HISS predicts that a V_Ga + 3H complex near the amorphous SiO2/amorphous InGaZnO4 interface (2.6 Å into the amorphous InGaZnO4 from interface 1) (remark: one site in one model; a metastable level in HSE06; the passivant doesn't stay bonded at the defect; includes a wider rearrangement of the stack; an unsure charge correction; the same calculation in HSE06 missed its lab check) has a Fermi level above the amorphous InGaZnO4 VBM at which charge states +5 and +4 have equal formation energy of 1.54 eV and a Fermi level above the amorphous InGaZnO4 VBM at which charge states +4 and +2 have equal formation energy of 1.03 eV.